Computed values

GGA-PBEsol gives Ba₂HfNbO₆ (P4/mmm, no. 123) an enthalpy of formation of -3.2 eV atom⁻¹. r²SCAN predicts that WMoN₂ (Imm2, no. 44) has a cell parameter a of 2.863 Å, a unit-cell parameter b of 5.739 Å, a unit-cell parameter c of 4.960 Å, a D_calc of 12.54 g/cc, an average nearest-neighbour interatomic distance of 2.166 Å and a d_min(Mo–first shell) of 2.166 Å.